DFT results

When NiAs-type NiTe (P63/mmc) is calculated with r2SCAN, the average self-force constant of Ni is 64 N/m and the average self-force constant of Te is 107 N/m.
We ran r2SCAN on the XPS Sn 3d signal of orthorhombic SnSr₂ (Pnma, orthorhombic) (reference: white tin, in space group 141) and found that its EB referred to the valence-band maximum (VBM) is 483.84 eV, its BE shift is -1.06 eV, its initial-state contribution to the core-level shift is -1.39 eV and its final-state contribution to the core-level shift is 0.33 eV.
We ran r2SCAN on SnCoNb half-Heusler (remark: signs depend on the cell's orientation) and found that its r41 Pockels coefficient is -1.98 pm/V.
When TaTeO5 (P1) is calculated with r2SCAN (remark: signs depend on the cell's orientation), the e31 coefficient is 0.38 C/m2, the e32 coefficient is 1.15 C/m2, the e33 coefficient is 0.09 C/m2, the e34 coefficient is -0.10 C/m2, the e35 coefficient is -0.11 C/m2 and the e36 coefficient is -0.64 C/m2.
When cubic CrAsTe (P2₁3, cubic) (evaluated at temperature T = 600 K) is calculated with r2SCAN, the third- to second-order force ratio F3/F2 in percent at classical thermal displacements is 23, the four-phonon percentage of the total scattering rate of heat-carrying phonons is 7 and the percentage of κ_lat carried by phonon coherences is 2.
When electrons in YVO2(SeO3)2 (Aem2) is calculated with HSE06 + spin-orbit coupling, the Seebeck coefficient S at T = 300 K and doping concentration 1e+18 cm⁻³ is -716 μV/K, the Seebeck coefficient S at T = 300 K and doping concentration 1e+19 cm⁻³ is -517 μV/K, the Seebeck coefficient S at T = 300 K and doping concentration 1e+20 cm⁻³ is -318 μV/K and the Seebeck coefficient S at T = 300 K and doping concentration 1e+21 cm⁻³ is -110 μV/K.
We ran r2SCAN + spin-orbit coupling on n-type carriers in trigonal SnB₂O₃F₂ (P31m, trigonal) and found that its Seebeck coefficient S at T = 900 K and doping concentration 1e+18 cm⁻³ is -762 μV/K, its Seebeck coefficient S at T = 900 K and doping concentration 1e+19 cm⁻³ is -564 μV/K, its Seebeck coefficient S at T = 900 K and doping concentration 1e+20 cm⁻³ is -366 μV/K and its Seebeck coefficient S at T = 900 K and doping concentration 1e+21 cm⁻³ is -177 μV/K.
We ran r2SCAN on the XPS Ba 3d signal of brownmillerite In₂Ba₂O₅ (reference: barium, in space group 229) and found that its EB referred to the valence-band maximum (VBM) is 778.25 eV, its BE shift is -2.25 eV, its initial-state contribution to the core-level shift is -4.09 eV and its final-state contribution to the core-level shift is 1.84 eV.